formula	system	functional	remark	E^f (q = 0) [eV]
an interstitial N2 molecule in amorphous In-Zn oxide (In:Zn = 1:1)	at a site beside a void where it rests at charge 0 as an N2 molecule, with N bonded to no metal, and N bonded to Zn at 2.49 Å, Fermi level at the conduction band minimum, against N2 gas	HSE06 (relaxed in HSE06)	a learned potential made the glass; not checked against measurements; without dispersion; one site in one model	1.12